Computed values

single V atom on defective monolayer h-BN (divacancy, free-standing) by r²SCAN+rVV10 (remark: not checked against measurements; leaving the opening costs more) => activation energy for penetration of the sheet from the site where it lands 0.64 eV
single Ir atom on suspended 1H-MoS2 monolayer with a 21.8° 5-7 tilt grain boundary having Mo-Mo bonds by r²SCAN+rVV10 (remark: not checked against measurements; assumes that the spin changes freely; leaving the opening costs more) => activation energy for penetration of the sheet from the site where it lands 1.11 eV, trans-sheet penetration energy barrier measured from the deepest adsorption or binding site 1.19 eV
Sn adatom on a free-standing GaSe monolayer containing a single top-layer Se vacancy by r²SCAN+rVV10 (remark: not checked against measurements; may not be converged; a trap on the path costs more to leave; from below, a trap on the path costs more to leave; assumes that the spin changes freely) => penetration barrier from above, relative to the landing site 2.42 eV, crossing barrier from the lower face to the upper face, with the landed adatom as initial state 0.83 eV
one K atom on free-standing monolayer 1H-MoS2 with a 21.8° tilt boundary of pentagons and heptagons, with Mo-Mo bonds by RPBE on r²SCAN+rVV10 geometries (remark: not checked against measurements) => activation energy for penetration of the sheet from the site where it lands 8.16 eV